When the reaction (CH3)2NNH2* → N(CH3)2* + NH2* on Ir(111) precovered with 1.9 (Cp) per nm² (1.61 nm² cell) is calculated with RPBE//rev-vdW-DF2 (remark: the layer has a lower arrangement that the search missed; any barrier to entering the layer is left out), the ETS relative to the gas-phase reactant is 0.49 eV. We ran RPBE//rev-vdW-DF2 on the reaction CH4* → CH3* + H* on Si-terminated tetragonal MoSi2(112) precovered with 6.5 CH3 per nm² (simulation cell of 1.24 nm² in the surface plane) (remark: the layer has a lower arrangement that the search missed; the surface itself rearranges; may include a further rebuilding of the surface) and found that its ETS relative to the gas-phase reactant is 2.70 eV and its change in apparent activation energy relative to the clean surface, both measured from the gas phase is 1.05 eV. When NbF₅* → NbF₄* + F* on H-precovered, Si-terminated NbSi₂(101̄2) (9.8 H/nm²) (simulation cell of 1.53 nm² in the surface plane) is calculated with rev-vdW-DF2 (remark: this method missed its lab check on clean surfaces' barriers; the layer rearranges into a higher form than its reference, and a lower one may exist), the ETS relative to the gas-phase reactant is -0.11 eV. We ran optB88-vdW//rev-vdW-DF2 on the reaction Ru(C2H5)Cp(CO)2* → RuCp(CO)2* + C2H5* on Ru(10-15) precovered with 4.1 C2H5 per nm² (simulation cell of 1.69 nm² in the surface plane) (remark: the same calculation in rev-vdW-DF2 missed its lab check on clean surfaces' barriers; any barrier to entering the layer is left out) and found that its ETS relative to the gas-phase reactant is -1.30 eV. When AlH(CH₃)₂* → Al(CH₃)₂* + H* on Ru-precovered, Al-terminated RuAl(100) (22.3 Ru/nm²) (simulation cell of 1.07 nm² in the surface plane) is calculated with RPBE//rev-vdW-DF2 (remark: the layer has a lower arrangement that the search missed; the program warned about an electronic state; the layer is metastable; the top lies below the separated reactants or products), the ETS relative to the gas-phase reactant is -2.90 eV and the change in apparent activation energy relative to the clean surface, both measured from the gas phase is -2.62 eV. We ran RPBE//rev-vdW-DF2 on the reaction TiCpCl3* → TiCl3* + (Cp)* on Si-terminated C54-TiSi2(111) precovered with 17.6 Ti per nm² (simulation cell of 1.36 nm² in the surface plane) (remark: DFT didn't follow the whole path) and found that its ETS relative to the gas-phase reactant is -1.73 eV. When the reaction Ni(tmeda)Cl2* → NiCl2* + tmeda* on Ni/Si-terminated NiSi(111) precovered with 2.6 H per nm² (1.54 nm² cell, tmeda: tetramethylethylenediamine) is calculated with r2SCAN+rVV10//rev-vdW-DF2 (remark: the same calculation in rev-vdW-DF2 missed its lab check on clean surfaces' barriers; the path may rise further; any barrier to entering the layer is left out; only an estimate, as no saddle converged; may be bound too weakly, as this method favours another spin), the ETS relative to the gas-phase reactant is -1.38 eV. When the reaction SiH3N(CH3)2* → SiH2N(CH3)2* + H* on Si-terminated TaSi2(10-12) precovered with 6.5 I per nm² (1.53 nm² cell) is calculated with rev-vdW-DF2 (remark: this method missed its lab check on clean surfaces' barriers; the surface itself rearranges; the search may have missed a lower arrangement of the layer), the ETS relative to the gas-phase reactant is 1.29 eV. We ran r2SCAN+rVV10//rev-vdW-DF2 on the reaction Al(C2H5)2(Cp)* → Al(C2H5)(Cp)* + C2H5* on Al-terminated NiAl(100) (remark: the same calculation in rev-vdW-DF2 missed its lab check) and found that its ETS relative to the gas-phase reactant is -2.60 eV. When the reaction Cu(P(CH3)3)(Cp)* → Cu(P(CH3)3)* + (Cp)* on Al-terminated θ-CuAl2(001) precovered with 16.4 H per nm² (simulation cell of 1.83 nm² in the surface plane) is calculated with RPBE//rev-vdW-DF2 (remark: the saddle has no imaginary mode on a rigid slab; the surface itself rearranges; may include a further rebuilding of the surface; any barrier to entering the layer is left out; the top lies below the separated reactants or products), the ETS relative to the gas-phase reactant is 0.43 eV. When cleavage of SiH₂Cl₂* into SiHCl₂* + H* on a NiSi₂(111) slab terminated by Si and pre-covered by 5.2 CH₂CHCH₂ per nm² (simulation cell of 1.15 nm² in the surface plane) is calculated with RPBE//rev-vdW-DF2 (remark: the layer has a lower arrangement that the search missed; the barrier may be too high, as the path starts above the reactants' lowest state; the surface itself rearranges; the layer rearranges into a higher form than its reference, and a lower one may exist; the search may have missed a lower arrangement of the layer), the ETS relative to the gas-phase reactant is 2.98 eV and the change in apparent activation energy relative to the clean surface, both measured from the gas phase is 2.20 eV. We ran rev-vdW-DF2 on the reaction MoO2I2* → MoOI2* + O* on Mo(110) precovered with 14.3 Zn per nm² (1.12 nm² cell) (remark: this method missed its lab check on clean surfaces' barriers; DFT didn't follow the whole path) and found that its ETS relative to the gas-phase reactant is -0.38 eV and its change in apparent activation energy relative to the clean surface, both measured from the gas phase is 5.48 eV. We ran rev-vdW-DF2 on the reaction SiH₂I₂* → SiH₂I* + I* on Si-terminated CoSi₂(111) precovered with 3.4 acac per nm² (1.49 nm² cell, acac: acetylacetonate) (remark: this method missed its lab check on clean surfaces' barriers; the layer has a lower arrangement that the search missed; the surface itself rearranges; counts from the reactant's rearranged layer; the top may be too high, as its layer is in a higher form than the reactant's; the barrier may be too low, as DFT didn't follow the whole path; a lower path may have been missed) and found that its ETS relative to the gas-phase reactant is 0.43 eV. We ran RPBE//rev-vdW-DF2 on the reaction Si2Cl6* → SiCl2SiCl3* + Cl* on Co/Si-terminated CoSi(100) precovered with 3.4 PF3 per nm² (1.17 nm² cell) and found that its ETS relative to the gas-phase reactant is 1.30 eV and its change in apparent activation energy relative to the clean surface, both measured from the gas phase is 1.06 eV. We ran optB88-vdW//rev-vdW-DF2 on the reaction Pt(CH2CHCH2)2* → Pt(CH2CHCH2)(CH2CHCH)* + H* on Si-terminated PtSi(011) (axes b < a < c) precovered with 3.8 CH2CHCH2 per nm² (1.58 nm² cell) (remark: the same calculation in rev-vdW-DF2 missed its lab check on clean surfaces' barriers; the layer rearranges into a higher form than its reference, and a lower one may exist; any barrier to entering the layer is left out) and found that its ETS relative to the gas-phase reactant is -1.04 eV. When the reaction HF* → F* + H* on Si-terminated Mo3Si(110) precovered with 8.9 F per nm² (1.35 nm² cell) is calculated with rev-vdW-DF2 (remark: this method missed its lab check on clean surfaces' barriers; the surface itself rearranges; any barrier to entering the layer is left out), the ETS relative to the gas-phase reactant is 0.07 eV.